DFT results

(101) surface of α-cristobalite SiO₂ with 4.9 Q³ silanols/nm², band of the O-H stretch of hydrogen-bonded OH bonded to Si (one mode per cell) at the reacting site after the step O-H* + MoOCl4 → O-MoOCl3* + HCl, 1.6 nm² cell by rev-vdW-DF2 (remark: such values missed their lab check in r2SCAN+rVV10; the product may have lower forms) -> ν̃_harm 3521 1/cm
hydroxylated (-111) surface of monoclinic HfO₂ with 2.3 terminal OH/nm² and 2.3 bridging OH/nm², band of the O-H stretch of OH bonded to Hf (one mode per cell) at the reacting site before the step O-H* + RuCp2 → O-Ru(C5H5)* + CpH, 1.3 nm² cell by r²SCAN+rVV10 (remark: such values missed their lab check in r2SCAN+rVV10) -> ν̃_harm 3813 1/cm, 0→1 transition wavenumber (Morse oscillator estimate) 3626 1/cm, ν̃_harm with H replaced by ²H 2775 1/cm